DFT results

Formula & Space group & Case & Method & Highest power factor over relaxation time (300 K) [×10¹⁰ W/(m K² s)] & Highest power factor over relaxation time (600 K) [×10¹⁰ W/(m K² s)] & Highest power factor over relaxation time (900 K) [×10¹⁰ W/(m K² s)] \\
\hline
AgScF$_{4}$ & P2$_{1}$/c, monoclinic & electron carriers & r2SCAN with spin–orbit coupling & 3.3 & 9.2 & 16 \\